DFT results

Formula; Symmetry; Case; Theory; Remark; Result
titanium aluminum nitride TiAlN2; I4_1/amd, tetragonal; Ti-site Bi, chemically ordered alloy; r²SCAN; -; "partial charge on bismuth from Bader analysis 1.64 e; μ(Bi) 0 μ_B; relaxation volume ΔV_rel 16.2 Å^3; shortest bismuth-nitrogen distance 2.25 Å"
diamond-cubic germanium; -; H at an interstitial site adjacent to a substitutional Si impurity, most stable geometry for each charge state; HSE06; -; "Ω_rel for q = -1 with EF at the valence-band maximum 0.3 Å^3; defect relaxation volume in charge state -1 at EF = E_CBM -7.9 Å^3; ∂E^f/∂ε_biax, (001) plane, tensile ε > 0, q = -1, EF = VBM -2 meV/%; strain derivative of the defect formation energy for uniaxial stress along [110] (tensile strain positive), charge state -1, EF at the VBM, minimum over defect orientations -5 meV/%; strain coefficient of the formation energy (tension positive) for uniaxial loading along [110] with free lateral relaxation, most positive over orientations, charge -1, Fermi level at EV 4 meV/%"
iodine loss from adsorbed SiICH3 (SiICH3* → SiCH3* + I*) on the Mo/Si-terminated (110) slab of tetragonal MoSi2; -; -; r²SCAN+rVV10//rev-vdW-DF2; "the same calculation in rev-vdW-DF2 missed its lab check; the saddle has no imaginary mode on a rigid slab"; Ea from the adsorbed reactant 0.02 eV
pristine (10-10) face of GaN; -; ordered monolayer of the sulfonic acid C10H5F17O3S (R-SO3H → RSO3* + H*, R = 1H,1H,2H,2H-perfluorodecyl, H* on a surface anion), grafting density 2.43 molecules/nm², 2 per simulation cell; r²SCAN+rVV10 on rev-vdW-DF2 geometries; "this kind of calculation missed its lab check; such changes were mostly too negative"; vacuum level shift ΔE_vac on coating, excluding band bending -0.03 eV
monoclinic hafnia; P2_1/c, monoclinic; Hf-site Ta adjacent to Hf-site Al, charge +1, spin 1/2, about C1 symmetry, nucleus: Hf with 7 O at 2.03 to 2.31 Å, 2.31 Å from the atom with the most spin; r²SCAN on HSE06 geometries; "a lower, rearranged state exists; the isotropic part lacks core polarization"; "isotropic component of the ¹⁷⁷Hf hyperfine tensor -14.1 MHz; dipolar ¹⁷⁷Hf hyperfine coupling constant T (A∥ = a_iso + 2T) -0.74 MHz"
initially bare Pd(111), after adsorbing 11.4 Cl per nm²; -; reaction Cl(g) → Cl(surface), 0.79 nm² cell; RPBE//r²SCAN+rVV10; "r2SCAN+rVV10 missed its lab check; a rebuilt layer, which a real surface needn't reach; its electronic state is in doubt; r2SCAN+rVV10's magnetism here may be an artefact"; mean energy change of the reaction on going from zero to this coverage -2.10 eV
non-crystalline In2O3; -; "In atom (bonded to 4 O; to 5 O without the defect; 2.43 Å from the defect) at an O vacancy (charge +2; the missing O was bonded to 3 In; nearest metals In at 2.3 Å, In at 2.4 Å, In at 3.3 Å, In at 3.4 Å and In at 4.0 Å)"; LAK on r²SCAN geometries; "such values missed their lab check, which had only other elements; a learned potential made the glass; includes a lasting rearrangement of the glass"; nuclear quadrupole interaction constant C_Q(¹¹⁵In) 128 MHz
α-aluminum oxide; R-3c, rhombohedral; Al-site Ge adjacent to Al-site C, charge +1, spin 1/2, about C3 symmetry, nucleus: Ge with 6 O at 1.85 to 1.93 Å, part of the defect, 3.6 Å from the atom with the most spin; PBEsol on HSE06 geometries; -; "⁷³Ge quadrupolar coupling constant -5.66 MHz; Voronoi atomic spin population ρ 0.000 electrons"
gaseous TeMe(NiPr2); -; name: (diisopropylamido)(methyl)tellurium; ωB97X-D3(BJ); -; "Hirshfeld charge on Te 0.15 e; Hirshfeld partial charge on the methyl (Me) ligand -0.03 e; stockholder charge on the diisopropylamide ligand -0.11 e"
amorphous phase of In-Ga-Zn-O with 1:1:2 cation stoichiometry; -; "H atom (of a hydroxyl; nearest O at 0.982 and 1.79 Å; its O has Zn at 1.97 Å (which has 4 O), Zn at 2.00 Å (4 O), Zn at 2.38 Å (4 O)) at interstitial H (charge +1; as a hydroxyl; nearest metals Zn at 2.3 Å, Zn at 2.4 Å, Ga at 2.8 Å, Zn at 3.1 Å and Ga at 3.2 Å)"; LAK on r²SCAN geometries; "such values missed their lab check, which had only other elements; a learned potential made the glass"; "²H QCC (C_Q) 0.245 MHz; asymmetry parameter of the nuclear quadrupole interaction 0.11"
amorphous SiO2 with 4.1 OH per nm²; -; band of the umbrella of CH3 bonded to N (one mode per cell) at the reacting site after the step (O)2Hf(NEtMe)2* + H2O → (O)2Hf(NEtMe)(OH)* + HNEtMe (earlier: Hf(NEtMe)4 binds at O-H and loses NEtMe as HNEtMe, then the grafted group loses NEtMe as HNEtMe to another O-H), 1.5 nm² cell; rev-vdW-DF2; "not checked against measurements; one small patch, and a learned potential made the glass; the product may have lower forms"; per-cell infrared absorption intensity for light polarized normal to the surface 0.1 km/mol
cyclo[CH2CH2CH2CH2CH2] adsorbed on Al/Cu-terminated η2-CuAl(001) (axes b < c < a); -; -; r²SCAN+rVV10//rev-vdW-DF2; the same calculation in rev-vdW-DF2 missed its lab check; "energy of adsorption (negative = exothermic) -0.43 eV; formation energy relative to CH4(g) and H2(g) 3.50 eV"
a-Ga-Zn-O (cation ratio Ga:Zn = 1:1); -; "O atom (bonded to 2 Ga and 1 Zn; 3.84 Å from the defect) at an O vacancy holding one H (charge -1; as H on metal; the missing O was bonded to 2 Ga and 1 Zn; nearest metals Ga at 1.2 Å, Ga at 1.7 Å, Zn at 2.7 Å, Ga at 3.5 Å and Zn at 3.6 Å)"; LAK on r²SCAN geometries; "such values missed their lab check; a learned potential made the glass; metals trap two of the electrons"; ¹⁷O C_Q 4.98 MHz
parallel bilayer of GaSe-type AlTe in AbbA AbbA stacking; -; stacking written from the bottom layer up, anion sites capitalized; rev-vdW-DF2; "not checked against measurements; sensitive to the choice of valence shells"; "E_rel (reference: AbbA BccB stacking) 83.32 meV per unit cell; perpendicular distance between facing atomic planes of neighbouring layers 4.216 Å"
amorphous phase of In-Ga-Zn-O with 1:1:4 cation stoichiometry; -; "interstitial H (charge 0; as H on metal; nearest metals Zn at 1.7 Å, In at 2.0 Å, Zn at 2.7 Å, In at 2.8 Å and Zn at 3.2 Å)"; HSE06; "not checked against measurements; a learned potential made the glass; the structure isn't a minimum in HSE06"; energy relative to the mean of the two neighbouring charge states, positive if this form is never stable, counting only the hydride at -1 2.39 eV
heterostructure of SiO2 on 4H-SiC with (1-100) substrate orientation; -; "interstitial C (charge +2; 0.9 Å into the 4H-SiC from the interface; nearest its centre are C at 0.0 Å, C at 1.5 Å and C at 1.5 Å) in a stack"; PBEsol on HSE06 geometries; "atoms' shifts narrowly missed their lab check; one small model of the interface; includes a wider rearrangement of the stack; atoms move off their sites"; "defect-induced initial-state Si 2p core-level shift for one atom 2.9 Å from the defect center 0.84 eV; initial-state ΔBE(Si 2p) due to the defect (single atom, 3rd highest ΔBE of 3 site types 3.0 Å from defect center) 0.95 eV; defect-induced Si 2p BE shift without final-state effects (one atom 3.0 Å from the defect center, 2nd highest signed value of the 3 site types there) 1.22 eV; defect-induced initial-state Si 2p binding-energy shift for one atom 3.0 Å from the defect center (highest value among 3 site types at that distance) 1.50 eV; defect-induced initial-state C 1s core-level shift for one atom 3.0 Å from the defect center 0.78 eV; initial-state Si 2p BE shift due to the defect for the atom with the lower of 2 distinct values 3.1 Å from its center 1.23 eV"